Simulation summary

At the HSE06 level, Sr2HoBiO6 [P21/c] (remark: 4f levels left out) shows a calculated smallest valence-to-conduction band separation at the same k-point of 4.02 eV, a calculated E_g (with SOC) of 3.78 eV and a calculated direct band gap with SOC of 4.04 eV.
According to HSE06, LiMgCoF6 [P42nm, No. 102] has a calculated smallest valence-to-conduction band separation at the same k-point of 4.29 eV.